- the aqueous reaction HOOCCOOH + In(OH)2(OGa(OH)2(H2O))(H2O) → Ga(OH)2(OC(O)(C(O)(OH)))(H2O) + In(OH)3(H2O), undissociated molecules at 1 mol/L in pure water, no explicit solvent: DLPNO-CCSD(T)/CBS//B3LYP-D4 plus ωB97M-V/SMD solvation (remark: checked against only a few measurements) ΔG_rxn at 25 °C 9.2 kJ/mol